DFT results

monoclinic ZrO2, Mg-Y pair (Mg(Zr)–Y(Zr)), charge 0, spin 1/2, about C1 symmetry, nucleus: Zr with 7 O at 2.06 to 2.32 Å, 2.32 Å from the atom with the most spin / r2SCAN on HSE06 geometries (remark: the isotropic part lacks core polarization; in a test radical the isotropic part was over 25% off the all-electron value) / Zr-91 spin-dipolar hyperfine constant A_dip (A∥ = A_iso + 2A_dip): -0.48 MHz
zircon-type ZrSiO4, F substituting for O, charge 0, spin 1/2, about Cs symmetry, nucleus: Zr with 7 O at 2.12 to 2.34 Å, with the most spin / r2SCAN on HSE06 geometries (remark: hardly checked against measurements for such a metal; this charge is never the stable one; the orbital term is left out, and may be large; the isotropic part lacks core polarization; in a test radical the isotropic part was over 25% off the all-electron value) / Zr-91 spin-dipolar hyperfine constant A_dip (A∥ = A_iso + 2A_dip): 19.0 MHz
ordered Hf0.5Zr0.5O2 (space group #7), Cr substituting for Hf, polar orthorhombic phase, Hf and Zr in alternate (001) planes, charge -1, spin 3/2, about C1 symmetry, nucleus: Zr with 7 O at 2.04 to 2.27 Å, 3.36 Å from the atom with the most spin / r2SCAN on HSE06 geometries (remark: hardly checked against measurements for such a metal; the isotropic part lacks core polarization; in a test radical the isotropic part was over 25% off the all-electron value) / Zr-91 spin-dipolar hyperfine constant A_dip (A∥ = A_iso + 2A_dip): -0.28 MHz